{"formula": "V_O + H near the interface of a-ZrO2 on a-Al2O3", "case": "within non-crystalline Al2O3, 0.9 Å from interface no. 1", "xc": "DFT-HSE06", "remark": "one site in one model; includes a wider rearrangement of the stack; not checked against measurements", "binding energy (positive if bound) relative to interstitial H 4.7 Å into the amorphous Al2O3 (Fermi level at the CBM of amorphous ZrO2) [eV]": -0.14}
{"formula": "amorphous HfO2 surface with F at an areal density of 6.7 atoms/nm²", "case": "surface Hf atom (bonded to 5 O and F, and to C of the adsorbate; 3.3 Å below the adsorbate-free surface's top heavy atom) beside intact adsorbed AlMe3, surface concentration Γ = 0.84 nm⁻²", "xc": "r2SCAN on r2SCAN+rVV10 geometries", "remark": "one small patch, and a learned potential made the glass; the surface is metastable, as it has a lower form", "Bader charge of Hf (ground state) [e]": 2.62, "Bader charge of Hf (with the core hole, counting its charge) [e]": 2.71}
{"formula": "β-gallia", "case": "iron-hydrogen pair (Fe_Ga–H_i), 6-fold O-coordinated Ga site, mean distance 2.00 Å, total magnetic moment 4 μB for q = +2 and 5 μB for q = +1", "xc": "DD-r2SCAN", "remark": "the pair isn't bound at some charges; the host also self-traps holes; such values missed their lab check", "vertical photoionization energy (hole release from charge +2) [eV]": 1.74}
{"formula": "CH3OH* + F* → CH3O* + HF* on Pt(111)", "xc": "harmonic transition-state theory on optB88-vdW//rev-vdW-DF2", "remark": "the same calculation in rev-vdW-DF2 missed its lab check on barriers", "log10 of the backward rate constant in s⁻¹ (300 °C, per site at unit coverages)": 11.9}
{"formula": "silicon", "case": "aluminum-tellurium pair (AlSi–TeSi), spin state with total moment 0 μB for defect charge +1 and 1 μB for defect charge 0", "xc": "HISS + one-dimensional multiphonon theory with HSE06 coupling", "remark": "depends on the cell's size; from an extrapolated curve; other routes probably dominate; near or past the s-wave limit, so it only shows fast capture; such values missed their lab check badly, and real capture can be far faster", "direct multiphonon capture cross-section at 300 K (electron capture at charge +1) [cm²]": 2.6e-13}
{"formula": "bare Ru(0001)", "case": "C atom (in C2H6N; bonded to 3 H and N; one of 2 alike) of the adsorbed product of the step Hf(NMe2)4 → Hf(NMe2)3* + NMe2*, coverage 0.99 per nm²", "xc": "RPBE ΔSCF on r2SCAN+rVV10 geometries", "remark": "not checked against measurements; the product may have lower forms", "core-level C 1s binding-energy shift (relative to C bonded to 3 H and N in gaseous Hf(NMe2)4, a mean over 8 such atoms, after adding the adsorbate-free surface's work function) [eV]": -0.74}
{"formula": "α-AlF3(01-12) at its sixfold site", "case": "reaction Al* + 3 F* + H2O(g) → Al vacancy + AlF2(OH)(g) + HF(g) at a top Al atom (originally bonded to 6 F), 1.92 nm² cell", "xc": "ωB97M-V//r2SCAN+rVV10", "remark": "r2SCAN+rVV10 missed its lab check on which materials etch", "overall reaction energy per atom removed [eV]": 5.96}
{"formula": "Si vacancy near the SiO2/4H-SiC(1-100) interface", "case": "interface 1, 1.9 Å deep in SiC (4H polytype), site with C coordination number 4", "xc": "TASK", "remark": "one site in one model; a metastable level in HSE06; the same calculation in HSE06 missed its lab check", "transition level above valence band of 4H-SiC (-1/-2) [eV]": 2.02}
{"formula": "NbSi2", "sg": "P6222", "case": "neutral Si vacancy", "xc": "DFT-r2SCAN", "remark": "not checked against measurements", "formation energy (against bulk Si) [eV]": 2.43}
{"formula": "COOH adsorbed on Al/Cu-terminated η2-CuAl(001) (axes b < c < a)", "xc": "rev-vdW-DF2", "shortest bond from adsorbate O to surface Al [Å]": 1.90, "shortest bond from adsorbate C to surface Al [Å]": 2.07, "longest O-C bond length within the adsorbate [Å]": 1.33, "O-H bond length within the adsorbate [Å]": 0.99}
{"formula": "rhombohedral LaAlO3", "sg": "R-3c", "case": "Cr on Al's site, net spin 1 μB at charge +2 and 2 μB at charge +1", "xc": "HISS", "mass-weighted displacement ΔQ between the charge states (+2/+1) [amu^½ Å]": 1.57, "largest displacement of an atom between the charge states (+2/+1) [Å]": 0.10}
{"formula": "Ge_Rh at the Σ5 (310)[001] STGB of CsCl-type RhAl", "case": "solute swapped for a Rh atom 2.1 Å from the plane of the boundary, one per 0.84 nm² of boundary area", "xc": "DFT-r2SCAN", "remark": "not checked against measurements", "segregation energy from a substitutional site in bulk RhAl (negative if bound) [eV]": -0.94}